A Zr atom (bonded to 7 O at 2.08 to 2.23 Å; 2.2 Å from the defect's centre; 4.0 Å into the amorphous ZrO2 from the interface) at an O vacancy (charge +2; 4.1 Å into the amorphous ZrO2 from the interface) in a stack of amorphous Al2O3 capped with amorphous ZrO2 was studied in r2SCAN ΔSCF on HSE06 geometries (remark: atoms' shifts narrowly missed their lab check; one small model of the interface; includes a wider rearrangement of the stack), where its Zr 3d chemical shift from the average binding energy in the bulk-like region of the amorphous ZrO2 in the absence of the defect equals 0.47 eV.

Within LAK on r2SCAN geometries, an O atom (bonded to 3 Ga; 2.74 Å from the defect) at an O vacancy holding one H (charge -1; as H on metal; the missing O was bonded to 1 In and 2 Ga; nearest metals Ga at 1.8 Å, In at 2.1 Å, Ga at 2.4 Å, In at 3.0 Å and Ga at 3.6 Å) in amorphous oxide of In and Ga in the atomic ratio 1:2 (remark: such values missed their lab check; a learned potential made the glass; it may ionize in a larger cell; metals trap two of the electrons, and in HSE06 such forms are almost never as stable as charge +1) is found to have a ¹⁷O C_Q of 4.35 MHz.

The etch step (*NH)SiF(CH3)2 + HF(g) → *NH2 + SiF2(CH3)2(g) (HF breaking the last Si-N back bond) on α-cristobalite SiO2(101) surface with 4.9 single silanols/nm² (cell area 1.63 nm²) was studied in RPBE//r2SCAN+rVV10 (remark: not checked against measurements), where its adsorption energy ΔE_ads of the unreacted species (more negative = more strongly bound) equals -0.12 eV, its overall reaction energy (isolated reactants to isolated products) equals -0.94 eV, its reaction energy from separated reactants to adsorbed products equals -0.84 eV and its desorption energy of the gas-phase product equals -0.10 eV.

Within r²SCAN, an O atom (bonded to 2 Ga and 1 Zn; 2.84 Å from the defect) at an O vacancy holding one H (charge +1; as H on metal; the missing O was bonded to 2 Ga and 1 Zn; nearest metals Ga at 1.6 Å, Ga at 2.0 Å, Zn at 2.5 Å, Zn at 3.1 Å and Zn at 3.3 Å) in amorphous oxide of Ga and Zn in the atomic ratio 1:1 (remark: such values missed their lab check; a learned potential made the glass) is found to have a ¹⁷O C_Q of 4.16 MHz and a quadrupolar asymmetry of 0.80.

Within r²SCAN, an O atom (bonded to 1 In and 2 Ga; 2.65 Å from the defect) at interstitial H (charge +1; as a hydroxyl; nearest metals Ga at 2.3 Å, Ga at 2.5 Å, Ga at 2.6 Å, Ga at 3.0 Å and Ga at 3.2 Å) in amorphous In-Ga oxide (In:Ga = 1:5) (remark: not checked against measurements; a learned potential made the glass; without the cell's charged background, about 0.2 eV higher per unit of positive charge; with the core hole its sign may differ) is found to have an initial-state ΔBE(O 1s) vs. the O mean in the defect-free film of -0.06 eV and an initial-state ΔBE(O 1s) vs. the same atom without the defect of 0.26 eV.

F on O's site in amorphous In-Ga oxide (In:Ga = 2:1) (at an O site originally bonded to Ga at 1.85 Å, In at 2.17 Å, In at 2.18 Å, Ga at 2.23 Å) was studied in DD-PBE0 (remark: a learned potential made the glass; not checked against measurements; one site in one model), where its Fermi level, counted upwards from the conduction band minimum, at which the ion takes two electrons and parts into a neutral O vacancy and a distant ion (charge +1) equals 0.47 eV.

CH2CH adsorbate on Al/Cu-terminated η2-CuAl(001) slab (axes b < c < a) was studied in r2SCAN+rVV10//rev-vdW-DF2 (remark: the same calculation in rev-vdW-DF2 missed its lab check), where its E_form using CH4 gas and H2 gas as references equals 2.44 eV.

A Si atom (bonded to N and 3 C) of intact adsorbed SiMe3(NMe2) on bare In0.5Ga0.5As(110) (coverage 0.69 per nm²) was studied in r2SCAN ΔSCF on r2SCAN+rVV10 geometries (remark: its lab check passed, but had no case like this; the alloy is an ordered stand-in), where its E_B(Si 2p3/2) (adsorbate-free surface E_vac = 0, calibrated to one experimental line) equals 106.07 eV.

A free-standing (110) nanofilm (thickness 2.27 nm) of MoSi2 (I4/mmm, tetragonal) (number of atomic layers: 10, T: 300 K, transport axis: [1-10]) was studied in PBEsol on rescaled r2SCAN geometries (remark: not checked against measurements), where its width-normalised Sharvin conductance G_Sh/W equals 8.81 G₀/nm, its ballistic electrical conductance divided by cross-section area equals 0.302 ×10¹⁵ S/m², its specific ballistic conductance (G/A) divided by its bulk value equals 2.48 and its bulk-normalized conductivity (CRTA, same τ as bulk) equals 1.54.

A substitutional Te dopant paired with a substitutional Zn dopant (Te_Si–Zn_Si) in c-Si (charge +1, spin 1/2, about Cs symmetry, nucleus: Si with 3 Si at 2.32 to 2.36 Å and 1 Zn at 2.39 Å, with the most spin, mean of 2 alike) was studied in r2SCAN on HSE06 geometries (remark: probably depends on the cell's size), where its spin density integrated over the atom's Voronoi cell equals 0.110 electrons.

the Si3H8* → SiH3SiH2SiH2* + H* step on a NiSi(111) slab with Ni/Si termination and 0.6 iPr-dad per nm² already adsorbed (1.54 nm² cell, iPr-dad: 1,4-diisopropyl-1,4-diazabutadiene) was studied in harmonic transition-state theory on rev-vdW-DF2 (remark: this method missed its lab check on clean surfaces' barriers; an adsorbed state may be short-lived; getting through the layer probably has a higher barrier; no saddle, as the path falls straight to the products), where its lg(k_fwd/s⁻¹) at 200 °C equals 12.7, its lg(k_fwd/s⁻¹) at 300 °C equals 12.5 and its lg(k_fwd/s⁻¹) at 400 °C equals 12.3.

a single Bi adatom at a close-packed step of fcc Co(100) was studied in RPBE, where its nearest-neighbour distance to Co at the foot of the step equals 2.75 angstrom, its Bader atomic charge at the step foot equals 0.08 e and its absolute Hirshfeld spin magnetic moment at the base of the step equals 0.10 Bohr magnetons.